Simulation summary

rhombohedral CeCs<sub>2</sub>Ge<sub>2</sub>O<sub>6</sub> (R-3m) was studied in r2SCAN+U, where its volume equals 18.2 Å³ per atom.
Within r2SCAN+rVV10, monoclinic Cd<sub>2</sub>Sn<sub>2</sub>Sb<sub>3</sub>P (C2, monoclinic) is found to have a volume of 31.8 Å³ per atom.
Within r2SCAN meta-GGA, tetragonal Nb<sub>2</sub>VW (P4/mmm, tetragonal) is found to have a volume of 16.6 Å³ per atom.
Within r2SCAN meta-GGA, orthorhombic Y<sub>2</sub>Ni<sub>4</sub>Zn<sub>5</sub> (Fmmm, orthorhombic) is found to have a volume of 15.7 Å³ per atom.